First-principles data

- bcc elemental iron (space group Im3̄m), (001) surface plane, thickness t = 5.7 Å: GGA-PBEsol magnetic moment 2.78 μB per atom
- AgCrSeTe (space group R3m), (11-20) surface, 3.8 Å film: DFT-LDA magnetic moment 0.75 μB per atom
- Fe₂Ni (space group I4/mmm), (110) surface plane, thickness t = 7.0 Å: GGA-PBE magnetic moment 2.02 μB per atom
- NiAs-type chromium(II) telluride: HSE03 magnetic moment 2.00 μB per atom [observed: saturation moment per atom = 1.2 μB (hexagonal pyrrhotite structure, 0 K)]
- ThCr2Si2-type CeNi₂As₂, (100) surface plane, thickness t = 4.0 Å: GGA-PBEsol (remark: doubtful) magnetic moment 0.16 μB per atom
- MgFe₂O₄ (magnesium ferrite) (space group Fd3̄m): HSE (remark: not the ground state) magnetic moment 1.43 μB per atom [observed: saturation moment per atom = 0.157 μB (spinel, 0 K)]
- MnCoNi₂B₂ (space group Fmm2): GGA-PBEsol magnetic moment 0.40 μB per atom
- CuCrS₂ (copper chromium disulfide) (space group R3m): r²SCAN magnetic moment 0.75 μB per atom
- MnNiTe2 (space group R3m), sheet, 4 layers: rev-vdW-DF2 magnetic moment 0.85 μB per atom
- CoCu₂ (space group C2/m), (100) surface plane, thickness t = 12.2 Å: GGA-PBE magnetic moment 0.49 μB per atom
- WVO₄ (space group Cmmm), (100) surface plane, thickness t = 10.0 Å: GGA-PBE magnetic moment 0.28 μB per atom
- CoPd (space group P-6m2), (11-20) surface, 6.6 Å film: GGA-PBE magnetic moment 1.11 μB per atom